Calculated properties

crystal & symmetry & case & theory & remark & result \\
\hline
gas-phase silylation Co(tmeda)Cl2 + SiH2Cl2 → Co(SiHCl2)(tmeda)Cl + HCl & - & tmeda: tetramethylethylenediamine & transition-state theory with Eckart tunneling on r²SCAN-D4//ωB97X-D3(BJ) & not checked against measurements & log10 k at 100 °C (high-pressure limit, k in cm³ molecule⁻¹ s⁻¹) -31.4; log10 k at 200 °C (high-pressure limit, k in cm³ molecule⁻¹ s⁻¹) -28.1; log10 k at 300 °C (high-pressure limit, k in cm³ molecule⁻¹ s⁻¹) -25.9; log10 k at 400 °C (high-pressure limit, k in cm³ molecule⁻¹ s⁻¹) -24.3 \\
V_O + F near the interface of a-HfO2 on a-Al2O3 & - & 0.9 Å into the amorphous Al2O3 from interface 1 & HSE06 & one site in one model & M_tot (spin) for charge state +1 0.00 μ_B; nearest-neighbour distance of the F atom (F–Al), q = +1 1.780 Å; IAO charge of the F atom, charge state +1 -0.51 e \\
m-zirconium(IV) oxide & - & Sr atom occupying a Zr lattice site next to a Nb atom occupying a Zr lattice site (Sr_Zr–Nb_Zr), charge 0, spin 1/2, about C1 symmetry, nucleus: Nb with 7 O at 1.83 to 2.30 Å, part of the defect, 3.92 Å from the atom with the most spin & DD-PBE0 on HSE06 geometries & not checked against measurements; this charge is never the stable one; the sign means little, as η is near 1 & ⁹³Nb quadrupole coupling constant e²Qq/h 85.1 MHz \\
reaction IrCp(CO)2* → Ir(cyclo[CCHCHCHCH])(CO)2* + H* on Ir(100) & - & - & optB88-vdW//rev-vdW-DF2 & this method puts whole depositions too far uphill; an adsorbate's ring lies on the surface, and has nearly left its metal & reaction energy with each species adsorbed separately -0.55 eV \\
wurtzite AlN with Mg on 6.25% of the cation sites and Mo on 2.08% of the cation sites & - & stress-free, one quasi-random Al44Mg3MoN48 cell, lowest unconstrained path found for polarization reversal in 48 formula units & PBEsol & not checked against measurements & ferroelectric switching barrier 74.7 meV per formula unit \\
bilayer of H-MoSeTe (Se-Mo-Te from the bottom) on H-MoSeTe (Te-Mo-Se from the bottom) sliding from AbA BaB to AbA CbC stacking & - & sites lettered from the bottom, anions in capitals & optB86b-vdW & not checked against measurements; sensitive to the choice of valence shells & AbA BaB interlayer binding energy 25.08 meV/Å^2; energy barrier for sliding out of AbA BaB stacking 20.88 meV per unit cell; sliding energy barrier per unit area from AbA BaB stacking 2.079 meV/Å^2; sliding energy barrier from AbA CbC stacking 12.38 meV per unit cell; peak shear stress between the layers on leaving the AbA BaB registry 470 MPa \\
aqueous conversion of [Zr(C3H3O4)(OH)(H2O)4]²⁺ (pentagonal bipyramidal, singlet, ligand bound by 2 carboxyl O, protonated at carboxyl O) to [Zr(C3H3O4)(OH)(H2O)5]²⁺ (capped octahedral, singlet, ligand bound by 1 carboxyl O, protonated at carboxyl O) & - & balanced by liquid water; ligand, in any protonation state: malonate & ωB97M-V/SMD//B3LYP-D4 with no outer waters & not checked against measurements & standard Gibbs energy change at 25 °C 12.5 kJ mol⁻¹ \\
amorphous oxide with a metal composition of In:Ga:Zn = 2:1:1 & - & nearest metal to an H on metal at interstitial H (charge -1) & r²SCAN ΔSCF & not checked against measurements; a learned potential made the glass; some sites include a lasting rearrangement of the glass; most sites probably have a lower form & dispersion (1 s.d.) of gallium 2p core-level shifts among the 8 such sites occupied by gallium 0.34 eV \\
amorphous In-Ga-O with In:Ga = 1:1 & - & O atom (bonded to 2 In and 1 Ga at 1.85 to 2.09 Å), defect-free, quenched sample 8 & r²SCAN with semicore states & such values missed their lab check; a learned potential made the glass & ¹⁷O quadrupole coupling C_Q (eQV_zz/h) 5.02 MHz \\
thermal ALD of RuAl on Al-terminated RuAl(100) from Ru(EtCp)2, then Al(CH3CH(CH2)CH3)3 & - & doses: 10 Pa for 2 s then 100 Pa for 10 s, with 5 s purges & a mean-field microkinetic model on r²SCAN+rVV10//rev-vdW-DF2 (worse than guessing on published processes) & this model missed its lab check; depends on steps whose barriers are unknown; the model has no sink for the precursor's carbon, so any that stays limits growth; the cycles deposit an excess of the co-reactant's metal; the co-reactant alone keeps depositing its own metal & net growth per cycle of aluminum at a deposition temperature of 400 °C 1.4e+06 atoms/nm²; net growth per cycle of ruthenium at a deposition temperature of 400 °C 0.00 atoms/nm² \\
fluorinated (110)-oriented rutile SnO2 with a surface fluorine concentration of 9.3 atoms nm⁻² & - & reaction Sn* + F* + Htfac(g) → Sn(tfac)* + HF(g) (tfac = trifluoroacetylacetonate) at a top Sn atom (originally bonded to 5 O and 1 F), 1.29 nm² cell & RPBE//r²SCAN+rVV10 & not checked against measurements; sensitive to the slab's thickness & reaction energy for uptake of the ligand 1.41 eV \\
Al3Pd2 & #164 & free-standing (0001) slab, 3.1 nm thick,, 30 atomic layers, both faces Al-terminated and cut 1.02 Å above the next Pd layer, 300 K, current along [11-20], by projection on atomic spheres & r2SCAN & - & layer-resolved ballistic conductance fraction (layer 7 from the top, Pd plane) 6.7 %; layer-resolved ballistic conductance fraction (layer 8 from the top, Al plane) 1.3 %; layer-resolved ballistic conductance fraction (layer 9 from the top, Pd plane) 6.7 %; layer-resolved ballistic conductance fraction (layer 10 from the top, Al plane) 1.3 %; layer-resolved ballistic conductance fraction (layer 11 from the top, Al plane) 1.2 %; layer-resolved ballistic conductance fraction (layer 12 from the top, Pd plane) 6.5 % \\